Computed values

Cu(001) on ZrO2(210) (polar orthorhombic hafnia structure) was studied in r2SCAN+rVV10, where its equilibrium interface separation d_eq equals 1.78 Å.
Tl(0001) on Al2O3(01−12) (corundum structure) was studied in r2SCAN+rVV10, where its equilibrium interface separation d_eq equals 2.65 Å.
Ag(111) on LaScO3(100) (orthorhombic perovskite structure) was studied in r2SCAN+rVV10, where its equilibrium interface separation d_eq equals 2.23 Å.
Within r2SCAN+rVV10, Al3Sc(111) on MgF2(110) (rutile structure) is found to have an equilibrium interface separation d_eq of 2.10 Å.
the titanium(0001)–aluminum fluoride (11−20) interface was studied in r2SCAN+rVV10 (remark: the interface didn't stay intact), where its equilibrium interface separation d_eq equals 1.24 Å.
the platinum(111)–ceria(110) interface was studied in r2SCAN+rVV10, where its equilibrium interface separation d_eq equals 2.24 Å.
Within r2SCAN+rVV10, the indium(101)–aluminum fluoride (01−12) interface is found to have an equilibrium interface separation d_eq of 2.57 Å.
the palladium(111)–tungsten trioxide (−101) interface was studied in r2SCAN+rVV10, where its equilibrium interface separation d_eq equals 1.80 Å.
Within r2SCAN+rVV10, Hf(0001) on C-ended W2C(110) (ζ-Fe2N structure) is found to have an equilibrium interface separation d_eq of 1.51 Å.
Within r2SCAN+rVV10, the tantalum(110)–sodium tantalate (120) interface is found to have an equilibrium interface separation d_eq of 1.26 Å.
Within r2SCAN+rVV10, the molybdenum(110)–baddeleyite-structured zirconia(001) interface is found to have an equilibrium interface separation d_eq of 1.53 Å.
Within r2SCAN+rVV10, the gold(111)–tin dioxide (101) interface is found to have an equilibrium interface separation d_eq of 2.13 Å.